antipolar Pbca phase of HfO2 with Mg substituted on 3.12% of the cation sites and 1.56% of the O sites vacant for charge compensation, lattice-matched to the polar phase's (001) plane under -2% biaxial strain, own minimum-energy orientation, cation disorder from a single Hf31MgO63 SQS
functional: r²SCAN+rVV10
effective coordination number of Mg: 5.8
mean bond length at Mg sites: 2.127 Å
effective coordination number of Hf: 6.7
mean bond length at Hf sites: 2.129 Å
effective coordination number of O: 3.4
mean bond length at O sites: 2.127 Å